Calculated properties

With r²SCAN+rVV10, we obtain for K2Mo2O7 (space group P-1) an energy of formation of -2.29 eV per atom.
Calculations on a (11-20)-oriented ZrBa4O6 surface (space group #167) with r2SCAN yield a surface energy of 0.65 J/m².
With LDA, we obtain for Hf5Si3 (space group #193) (compare: mixture) a volume in LDA of 17.56 Å³ per atom and a formation energy in LDA of -0.804 eV per atom. Experiment gives Hf5Si3 (P63/mcm) a formation enthalpy of -133.5 kcal/mol (298 K).
Calculations on RuHg7Ag16Si8O32 (space group #1) with r²SCANh (remark: the magnetic order is undecided) yield a net moment of 0.05 μB per atom.
With r2SCAN, we obtain for Mg2SrN2 (space group #164) a shear modulus of 78 GPa and a Young's modulus of 186 GPa.
With r2SCAN, we obtain for Hf3Co2In3 (space group Cmcm) an energy of formation of -0.10 eV per atom.
Calculations on a (100)-oriented Zn8CdCa7O16 surface (space group #8) with r2SCAN yield a surface energy of 1.08 J/m².
Calculations on In2Ge2O7 (space group #227) with HSE06 yield a calculated band gap of 3.15 eV. In experiments on In2Ge2O7 (C2/m), the band gap is 4.43 eV.